Calculated properties

Al3 Cu2 [P-3m1], neutral aluminum on the copper site (Al_{Cu}), 30-atom cell, Al-rich growth conditions | AM05 (remark: doubtful: it includes the strain energy of another functional's geometry) | formation energy: 1.25 eV
1T-TiS2 [P-3m1], neutral N interstitial, under +1% of biaxial strain in the (0001) plane, 27-atom cell, Ti-rich | r2SCAN+rVV10 (remark: doubtful: it includes the strain energy of another functional's geometry) | formation energy: 1.68 eV
ordered Sn1.5Ge0.5C [P3m1], neutral copper interstitial (Cu_{i}), 24-atom host supercell, chemical potentials taken from the elemental phases | DFT (PBE) | formation energy: 1.12 eV
ordered In0.5Al0.5Sb [R3m], neutral antimony vacancy (V_{Sb}) (next to 1 Al and 3 In), 28-atom host supercell, chemical potentials taken from the elemental phases | DFT (r2SCAN) (remark: doubtful: it includes the strain energy of another functional's geometry) | formation energy: 2.34 eV